At the r2SCAN meta-GGA level, CaP in C2/m shows an average Ca-site bond length (8 nearest neighbors) of 3.038 angstrom.